Simulation summary

Calculations on La2Mg2Pd (space group I4/mmm, No. 139) (+3% biaxial (001) strain at constant perpendicular cell length) with HSEsol (remark: doubtful) yield a density of states within about 0.2 eV of the Fermi energy of 0.650 states/eV per atom.